orthorhombic ordered In2.5Ga0.5Sn (Pbam, #55) / DFT-r2SCAN / D(EF) with spin-orbit interaction: 0.46 per eV per atom
tetragonal MnPt2Ag (P4/mmm, #123) / DFT-r2SCAN / D(EF) with spin-orbit interaction: 0.41 per eV per atom
tetragonal Sc4Pb2N (I4/mmm, #139) / DFT-r2SCAN / D(EF) with spin-orbit interaction: 0.65 per eV per atom
orthorhombic MoNi6Sb (Pmm2, #25) / DFT-r2SCAN / D(EF) with spin-orbit interaction: 0.73 per eV per atom
monoclinic Sn4AsSe7 (Cm, #8) / r²SCAN+rVV10 / D(EF) with spin-orbit interaction: 0.33 per eV per atom
monoclinic CoNi2Ir (P2/m, #10) / DFT-r2SCAN / D(EF) with spin-orbit interaction: 0.96 per eV per atom / spin-orbit-corrected cohesive energy E_coh: 5.02 eV per atom
tetragonal YAu2Ga2 (P4/nmm, #129) / DFT-r2SCAN / D(EF) with spin-orbit interaction: 0.41 per eV per atom
Ca2Pt5Au5 (Pmmm) / DFT-r2SCAN / D(EF) with spin-orbit interaction: 0.42 per eV per atom
orthorhombic Ag3Au5 (Pmm2, #25) / DFT-r2SCAN / D(EF) with spin-orbit interaction: 0.29 per eV per atom
tetragonal MgHf2MnIr2Al2 (P-4m2, #115) / DFT-r2SCAN / D(EF) with spin-orbit interaction: 0.17 per eV per atom / spin-orbit-corrected cohesive energy E_coh: 5.33 eV per atom
orthorhombic InSn4Se5 (Immm, #71) / r²SCAN+rVV10 / D(EF) with spin-orbit interaction: 0.18 per eV per atom
monoclinic Ta2WMo8 (C2/m, #12) / DFT-r2SCAN / D(EF) with spin-orbit interaction: 0.45 per eV per atom
TiNiAuZn (F-43m) / DFT-r2SCAN / D(EF) with spin-orbit interaction: 0.75 per eV per atom
monoclinic Pu2Tc2Ge2C (C2/m, #12) / DFT-r2SCAN / D(EF) with spin-orbit interaction: 1.01 per eV per atom
orthorhombic Ca4GaSn3 (Pmm2, #25) / DFT-r2SCAN / D(EF) with spin-orbit interaction: 0.24 per eV per atom
monoclinic Y6Bi3SbSe2 (C2/m, #12) / r²SCAN+rVV10 / D(EF) with spin-orbit interaction: 0.32 per eV per atom
tetragonal Y4SbTe3 (I4/mmm, #139) / r²SCAN+rVV10 / D(EF) with spin-orbit interaction: 0.49 per eV per atom
trigonal FeRhIr (P3m1, #156) / DFT-r2SCAN / D(EF) with spin-orbit interaction: 1.09 per eV per atom / spin-orbit-corrected cohesive energy E_coh: 5.48 eV per atom
orthorhombic Sr2NiRhSn4 (Amm2, #38) / DFT-r2SCAN / D(EF) with spin-orbit interaction: 0.40 per eV per atom
SnSbAs (P3m1) / r²SCAN+rVV10 / D(EF) with spin-orbit interaction: 0.54 per eV per atom
cubic NbCoIrAl (F-43m, #216) / DFT-r2SCAN / D(EF) with spin-orbit interaction: 0.06 per eV per atom / spin-orbit-corrected cohesive energy E_coh: 5.91 eV per atom
Ca8RhAu2 (C2/m) / DFT-r2SCAN / D(EF) with spin-orbit interaction: 0.69 per eV per atom
Zr2PdPtAl2 (P-6m2) / DFT-r2SCAN / D(EF) with spin-orbit interaction: 0.57 per eV per atom
monoclinic ordered La2Sn0.5Ge0.5 (P21/m, #11) / DFT-r2SCAN / D(EF) with spin-orbit interaction: 0.78 per eV per atom